Within LAK on r2SCAN geometries, an In atom (bonded to 6 O; to 5 O without the defect; 2.87 Å from the defect) at interstitial H (charge -1; as a hydroxyl; nearest metals Zn at 2.4 Å, In at 2.5 Å, Zn at 2.7 Å, Zn at 2.7 Å and In at 2.9 Å) in amorphous oxide with a metal composition of In:Ga:Zn = 2:1:2 (remark: such values missed their lab check, which had only other elements; a learned potential made the glass; metals trap two of the electrons, and in HSE06 such forms are almost never as stable as charge +1; includes a lasting rearrangement of the glass; the sign means little, as η is near 1) is found to have a quadrupole coupling C_Q of ¹¹⁵In of -237 MHz.

Within HSE06 on r2SCAN geometries, an In atom (bonded to 5 O; 2.67 Å from the defect) at interstitial H (charge -1; as a hydroxyl; nearest metals Ga at 2.3 Å, Ga at 2.5 Å, In at 2.7 Å, In at 2.9 Å and Ga at 2.9 Å) in amorphous phase of InGaZnO$_4$ (3 K/ps quench) (remark: such values missed their lab check, which had only other elements; a learned potential made the glass; it may ionize in a larger cell; metals trap two of the electrons, and in HSE06 such forms are almost never as stable as charge +1; includes a lasting rearrangement of the glass) is found to have a quadrupole coupling C_Q of ¹¹⁵In of 149 MHz.